DFT results

Calculations on Se2S (C2) with MACE-MPA-0+D3(BJ) (machine-learned potential) (remark: without LO-TO splitting) yield a highest optical phonon frequency at Γ of 294 1/cm.